| crystal | space group | case | functional | work function Φ [eV] |
|---|---|---|---|---|
| Ti2Be3Zn | P63/mmc | (21-30) surface | r2SCAN | 4.21 |
| (010)-oriented monoclinic Tb$_2$Ir$_2$Sn surface | C2/c | - | r2SCAN | 3.61 |
| Hf2AuAl3 | R-3m | (02-21) surface | r2SCAN | 4.12 |
| (102)-oriented tetragonal YZrRu$_2$ surface | P4/mmm | - | r2SCAN | 3.92 |
| (100)-oriented cubic CePtBi surface | F$\bar{4}$3m | - | r2SCAN | 3.78 |
| (11$\bar{2}$0)-oriented trigonal NaSr$_{17}$Cu$_{18}$P$_{18}$ surface | P$\bar{3}$m1 | - | r2SCAN | 3.43 |
| Ta4VGe3 | I4/mcm | (321) surface | r2SCAN | 4.40 |
| YCoSi | P4/nmm | (001) surface | r2SCAN | 2.55 |
| ScVB4 | P6/mmm | (11-24) surface | PBEsol | 4.14 |
| CsCl-type RuSi | Pm-3m | (110) surface | PBEsol | 5.04 |
| (213)-oriented tetragonal VNi surface | I4$_1$/amd | - | r2SCAN | 4.02 |
| (112)-oriented orthorhombic TiCo$_2$B$_4$ surface | Immm | NSP calculation | r2SCAN | 4.86 |
| Pt3TlAs | P4/nmm | (201) surface | r2SCAN+rVV10 | 4.67 |
| (110)-oriented cubic VCr surface | Pm$\bar{3}$m | NSP calculation | PBEsol | 4.86 |
| (11$\bar{2}$4)-oriented hexagonal chromium monoarsenide surface | P6$_3$/mmc | - | r2SCAN | 4.59 |
| Sc2PTe | R-3m | (10-17) surface | r2SCAN | 3.89 |
| (112)-oriented tetragonal CeRhIn$_5$ surface | P4/mmm | - | r2SCAN | 4.00 |
| (10$\bar{1}$0)-oriented hexagonal ZnZr$_4$N$_3$ surface | P6$_3$/mmc | - | r2SCAN | 2.88 |
| (001)-oriented tetragonal Pt$_5$ZnAs surface | P4/mmm | - | r2SCAN+rVV10 | 5.32 |
| (311)-oriented orthorhombic NbIr surface | Pmma | - | r2SCAN | 4.44 |
| (100)-oriented orthorhombic Mg$_2$Rh$_3$Si surface | Cmmm | - | r2SCAN | 4.30 |
| (101)-oriented tetragonal Pd$_5$Au$_2$Sb surface | I4/mmm | - | r2SCAN | 4.83 |
| (112)-oriented tetragonal Y$_2$Ru$_5$Ga$_9$ surface | I4/mmm | - | r2SCAN | 3.77 |
| (101)-oriented tetragonal TaNi$_2$Al$_5$ surface | I4/mmm | NSP calculation | r2SCAN | 4.49 |